Computed values

| Crystal | System | Theory | Remark | ⟨ΔE_B⟩ of Ge 2p (initial state, zero at the mean line inside the Si0.25Ge0.75) [eV] | Minimum Ge 2p binding-energy shift in the initial-state approximation, referenced to the mean line inside the Si0.25Ge0.75 [eV] | top of the range of initial-state Ge 2p core-level shifts referenced to the average line inside the Si0.25Ge0.75 [eV] |
|---|---|---|---|---|---|---|
| SiO2/relaxed Si0.25Ge0.75(001) | model's 58 Ge atoms bonded to three Ge and one Si in the Si0.25Ge0.75 in a stack | PBEsol on HSE06 geometries | atoms' shifts narrowly missed their lab check; one small model of the interface; the alloy is an ordered stand-in | 0.00 | -0.17 | 0.12 |